Simulation summary

Task: estimate the ωB97M-V/SMD//B3LYP-D4 result for the first intermediate in the aqueous oxidation of the Si-Sn bond of Si(OH)3-SnH3 (a cluster model of SiGeSn) by peracetic acid (3 further explicit waters, etchant at 1 mol/L, multistep oxidation; at this point: adduct).
Answer: Si(central)–Sn(leaving) Wiberg index 0.70, IAO partial charge of the central Si 1.60 e and IAO-derived partial atomic charge on the Sn being displaced 0.18 e